## AlRe3O12 (aluminium perrhenate) (C2/c), (1 0 1) slab
r2SCAN meta-GGA results
remark: perhaps lowered by a distortion
surface formation energy: 0.31 J/m2

## HfW2N4 (1 1 0) (Pnnm)
r2SCAN meta-GGA results
surface formation energy: 2.54 J/m2